Simulation summary

At the PBEsol level, antipolar orthorhombic (Pbca) Hf0.25Zr0.75O2 with Mg on 3.12% of the cation sites and compensating vacancies on 1.56% of the O sites (stress-free, one quasi-random Zr24Hf7MgO63 cell) (remark: not checked against measurements) shows a shortest edge length of the pseudo-cubic unit cell of 5.013 angstrom, a pseudocubic lattice parameter bpc, with apc ≤ bpc ≤ cpc of 5.077 angstrom and a long-axis lattice parameter of the pseudocubic cell of 5.233 angstrom. At the r²SCAN+rVV10 level, tetragonal (P42/nmc) HfO2 with La on 9.38% of the cation sites and V on 9.38% of the cation sites (stress-free, one quasi-random Hf26La3V3O64 cell) (remark: not checked against measurements; the tetragonal cell is distorted, and is tetragonal only on average) shows a shortest edge length of the pseudo-cubic unit cell of 5.105 angstrom, a pseudocubic lattice parameter bpc, with apc ≤ bpc ≤ cpc of 5.133 angstrom and a long-axis lattice parameter of the pseudocubic cell of 5.207 angstrom. At the PBEsol level, antipolar orthorhombic (Pbca) ZrO2 with Sn on 6.25% of the cation sites (clamped to the polar phase's (001) plane at +2% biaxial strain, in its own lowest orientation, one quasi-random Zr30Sn2O64 cell) (remark: not checked against measurements) shows a shortest edge length of the pseudo-cubic unit cell of 4.937 angstrom, a pseudocubic lattice parameter bpc, with apc ≤ bpc ≤ cpc of 5.149 angstrom and a long-axis lattice parameter of the pseudocubic cell of 5.368 angstrom. According to PBEsol, Ge-doped antipolar orthorhombic Pbca Hf₀.₂₅Zr₀.₇₅O₂ with 3.12% of the cation sites occupied by Ge (stress-free, Zr₂₄Hf₇GeO₆₄ SQS supercell, one configuration) (remark: not checked against measurements) has a shortest edge length of the pseudo-cubic unit cell of 5.010 angstrom, a pseudocubic lattice parameter bpc, with apc ≤ bpc ≤ cpc of 5.058 angstrom and a long-axis lattice parameter of the pseudocubic cell of 5.228 angstrom. At the PBEsol level, Al,Ta-codoped polar orthorhombic Hf₀.₅Zr₀.₅O₂ (Pca2₁) with 6.25% Al and 6.25% Ta on the cation sites (lattice-matched to the polar phase's (001) plane under -2% biaxial strain, own minimum-energy orientation, cation disorder from a single Hf₁₄Zr₁₄Al₂Ta₂O₆₄ SQS) (remark: not checked against measurements) shows a shortest edge length of the pseudo-cubic unit cell of 4.896 angstrom, a pseudocubic lattice parameter bpc, with apc ≤ bpc ≤ cpc of 5.138 angstrom and a long-axis lattice parameter of the pseudocubic cell of 5.255 angstrom. According to r²SCAN+rVV10, Sc/Mo co-doped tetragonal HfO₂ (P42/nmc) with 6.25% Sc and 3.12% Mo on the cation sites (stress-free, Hf₂₉Sc₂MoO₆₄ SQS supercell, one configuration) (remark: not checked against measurements) has a shortest edge length of the pseudo-cubic unit cell of 5.046 angstrom, a pseudocubic lattice parameter bpc, with apc ≤ bpc ≤ cpc of 5.050 angstrom and a long-axis lattice parameter of the pseudocubic cell of 5.171 angstrom. According to r2SCAN, Al/H co-doped HfO₂ (antipolar o-phase, Pbca, 3.12% Al on cation sites, 1.56% H on anion sites) (stress-free, Hf₃₁AlO₆₃H SQS supercell, one configuration) (remark: not checked against measurements) has a shortest edge length of the pseudo-cubic unit cell of 4.996 angstrom, a pseudocubic lattice parameter bpc, with apc ≤ bpc ≤ cpc of 5.046 angstrom and a long-axis lattice parameter of the pseudocubic cell of 5.214 angstrom. According to r²SCAN+rVV10, antipolar orthorhombic (Pbca) Hf0.5Zr0.5O2 with S on 1.56% of the anion sites (stress-free, Hf₁₆Zr₁₆O₆₃S SQS supercell, one configuration) (remark: not checked against measurements) has a shortest edge length of the pseudo-cubic unit cell of 5.032 angstrom, a pseudocubic lattice parameter bpc, with apc ≤ bpc ≤ cpc of 5.074 angstrom and a long-axis lattice parameter of the pseudocubic cell of 5.257 angstrom.